Computed values

HfZr3NbN5 (I4mm); DFT (PBEsol); bulk modulus B: 282 GPa
Au2GeBi2 (P-1); DFT (PBEsol); bulk modulus B: 67 GPa
tetragonal YScSn (P4/nmm); DFT (PBEsol); bulk modulus B: 70 GPa
orthorhombic TiPt2 (Immm); MEAM (force field); bulk modulus B: 237 GPa
tetragonal Rh4Ni3Ge (I4/mmm); DFT (r2SCAN) (remark: doubtful); bulk modulus B: 223 GPa
tetragonal CsCuF3 (I4/mcm); DFT (PBEsol); bulk modulus B: 33 GPa
Cs2Rh2Se3S (Cm); DFT (PBEsol); bulk modulus B: 61 GPa
monoclinic PtNiGa (C2/m); MACE-MPA-0 (machine-learned potential); bulk modulus B: 179 GPa
La2Y2Ge2O (I4/mmm); DFT (PBEsol); bulk modulus B: 81 GPa
hexagonal HfTiAsP (P-6m2); PET-OMat-S (machine-learned potential); bulk modulus B: 131 GPa
Pd4Au (Immm); SevenNet-0 (machine-learned potential); bulk modulus B: 165 GPa
orthorhombic LaYNiCu (Amm2); DFT (PBEsol); bulk modulus B: 65 GPa